Simulation summary

We ran r2SCAN, from the Fermi surface on PdTaSi in Pnma and found that its mean free-carrier plasma frequency ω_pl is 2.82 eV.

We ran r2SCAN+rVV10, from the Fermi surface on hafnium tritelluride in P21/m and found that its mean free-carrier plasma frequency ω_pl is 3.61 eV.

When Bi2NiZr6 in P-62m is calculated with r2SCAN, from the Fermi surface, the mean free-carrier plasma frequency ω_pl is 3.04 eV.

We ran r2SCAN, from the Fermi surface on Ti3B2C2 in R-3m and found that its mean free-carrier plasma frequency ω_pl is 3.84 eV.

We ran PBEsol, from the Fermi surface on trinickel phosphide in R3 and found that its mean free-carrier plasma frequency ω_pl is 2.28 eV.

When CuZrSi2 in P4/nmm is calculated with r2SCAN, from the Fermi surface, the mean free-carrier plasma frequency ω_pl is 4.22 eV.

When TlY2 in P63/mmc is calculated with r2SCAN+rVV10, from the Fermi surface, the mean free-carrier plasma frequency ω_pl is 2.43 eV.

When Ni2CaB2 in I4/mmm is calculated with r2SCAN, from the Fermi surface, the mean free-carrier plasma frequency ω_pl is 5.26 eV.

We ran r2SCAN+rVV10, from the Fermi surface on NaCa3Pd4N4 in P4/mmm and found that its mean free-carrier plasma frequency ω_pl is 5.16 eV.

We ran r2SCAN, from the Fermi surface on U2Ru3Ga in R-3m and found that its mean free-carrier plasma frequency ω_pl is 3.17 eV.

When YSi3 in I4/mmm is calculated with r2SCAN, from the Fermi surface, the mean free-carrier plasma frequency ω_pl is 4.14 eV.

When Bi2Pd2Sr3S in R-3m is calculated with r2SCAN, from the Fermi surface, the mean free-carrier plasma frequency ω_pl is 3.77 eV.

We ran r2SCAN+rVV10, from the Fermi surface on CaPdH2 in P4/mmm and found that its mean free-carrier plasma frequency ω_pl is 6.00 eV.

We ran r2SCAN, from the Fermi surface on Ni15Co5Ti3P6 in R3m and found that its mean free-carrier plasma frequency ω_pl is 1.26 eV.

We ran r2SCAN, from the Fermi surface on NiCuAl2 in Fm-3m and found that its mean free-carrier plasma frequency ω_pl is 7.23 eV.

When Pb12MoS2 in R3m is calculated with r2SCAN+rVV10, from the Fermi surface, the mean free-carrier plasma frequency ω_pl is 6.59 eV.

We ran r2SCAN, from the Fermi surface on L12 SnPd3 in Pm-3m and found that its mean free-carrier plasma frequency ω_pl is 2.21 eV.

We ran PBEsol, from the Fermi surface on Cd2IrLa in Cmcm and found that its mean free-carrier plasma frequency ω_pl is 3.33 eV.

When AlFeIr2 in P4/mmm is calculated with r2SCAN, from the Fermi surface, the mean free-carrier plasma frequency ω_pl is 2.18 eV.

We ran r2SCAN, from the Fermi surface on In5Ti2 in P4/mbm and found that its mean free-carrier plasma frequency ω_pl is 2.26 eV.

When Y3CI4 in C2/m is calculated with r2SCAN+rVV10, from the Fermi surface, the mean free-carrier plasma frequency ω_pl is 1.64 eV.

When ordered Li3Ge0.5Si0.5 in Imma is calculated with r2SCAN, from the Fermi surface, the mean free-carrier plasma frequency ω_pl is 3.34 eV.

We ran r2SCAN, from the Fermi surface on BiRhK in P4/nmm and found that its mean free-carrier plasma frequency ω_pl is 2.52 eV.

We ran r2SCAN, from the Fermi surface on MnZrSi in Pnma and found that its mean free-carrier plasma frequency ω_pl is 1.28 eV.

We ran r2SCAN+rVV10, from the Fermi surface on Zr2CTe2 in R-3m and found that its mean free-carrier plasma frequency ω_pl is 3.60 eV.

We ran r2SCAN, from the Fermi surface on Ru3ThC in Pm-3m and found that its mean free-carrier plasma frequency ω_pl is 4.75 eV.

When PdYGe2 in Immm is calculated with r2SCAN, from the Fermi surface, the mean free-carrier plasma frequency ω_pl is 3.62 eV.

We ran r2SCAN+rVV10, from the Fermi surface on AuPtCa2As2 in P-6m2 and found that its mean free-carrier plasma frequency ω_pl is 4.02 eV.

We ran r2SCAN+rVV10, from the Fermi surface on LuCCl in C2/m and found that its mean free-carrier plasma frequency ω_pl is 4.11 eV.

We ran r2SCAN+rVV10, from the Fermi surface on platinum dibismuthide in P31m and found that its mean free-carrier plasma frequency ω_pl is 3.29 eV.

When In4Ti3 in P4/mbm is calculated with r2SCAN, from the Fermi surface, the mean free-carrier plasma frequency ω_pl is 1.94 eV.

When Hg2Ca in P6/mmm is calculated with r2SCAN, from the Fermi surface, the mean free-carrier plasma frequency ω_pl is 5.06 eV.